Calculated properties

When LiFePuO6 (P42nm) is calculated with r²SCAN, the sizes of spin moments (with spin-orbit coupling, Fe) is 2.85 μB and the sizes of spin moments (with spin-orbit coupling, Pu) is 1.14 μB.